First-principles data

formula, theory, larger of the n-type and p-type doping limits [eV]
3R β-copper(I) thiocyanate, "the study of doping limits (r²SCAN, against HSE06's band edges)", 2.18